- Ba2CuHgO4 (space group P4/mmm): GGA-PBEsol (remark: doubtful) N(E) within ~0.4 eV of E_F 0.099 states/eV per atom
- B2CLuNi2 (space group I4/mmm): GGA-PBEsol (remark: doubtful: the average over energy may be far from the value at the Fermi level itself, and can even change the other way) N(E) within ~0.4 eV of E_F 0.392 states/eV per atom
- Ir3O8Ru (space group Cmmm), Ir-site Sb (Sb_Ir) (site 2 of 2), 1 in 6: DFT-LDA N(E) within ~0.4 eV of E_F 0.415 states/eV per atom
- YSc4N5 (space group I4/mmm), Cd substituting for Y, 1 in 5: r2SCAN meta-GGA N(E) within ~0.4 eV of E_F 0.111 states/eV per atom
- KAu4In6 (space group P-6m2): WC N(E) within ~0.4 eV of E_F 0.337 states/eV per atom
- ThCr2Si2-type As2LaPd2, Pd-site Au (Au_Pd), 1 in 10: r2SCAN meta-GGA N(E) within ~0.4 eV of E_F 0.318 states/eV per atom
- CSiTaW (space group P-1), neutral Ta vacancy (V_Ta) (16-fold site), under +1.2% of biaxial strain in the (001) plane (on the ordered crystal's own axes), 24-atom cell: GGA-PBEsol N(E) within ~0.4 eV of E_F 0.402 states/eV per atom
- Pt2Se6Zr (space group P-3m1), Se-site I (I_Se) (site 2 of 3), 1 in 24: r2SCAN+D3(BJ) N(E) within ~0.4 eV of E_F 0.272 states/eV per atom